a single interstitial Co atom in a-Y₂O₃ (total charge +2, E_F halfway between the band edges, sample mean over cells with the metal at each cell's lowest-energy site) was studied in DD-PBE0 on r²SCAN geometries (remark: not checked against measurements; a learned potential made the glass; the glass settled further in some cells), where its insertion energy relative to an isolated Co atom equals -3.76 eV.
One triplet O2 molecule in vitreous Ta₂O₅ (lowest-energy interstitial site of one cell, centre 2.5 Å from the nearest pristine host atom, shortest nonbonded contact O···O 2.65 Å, static configuration) was studied in r²SCAN+rVV10 (remark: a learned potential made the glass; the search can miss sites where the gas takes an electron or reacts), where its maximum guest harmonic frequency in the frozen-host approximation equals 1620 cm^-1, its rigid-host harmonic frequency ω of guest mode 2 (in descending order of frequency) equals 210 cm^-1, its 3rd highest harmonic frequency from the guest-only partial Hessian equals 170 cm^-1, its 4th highest guest harmonic frequency in the frozen-host approximation equals 120 cm^-1, its 5th highest guest harmonic frequency in the frozen-host approximation equals 90 cm^-1 and its 6th highest guest harmonic frequency in the frozen-host approximation equals 50 cm^-1.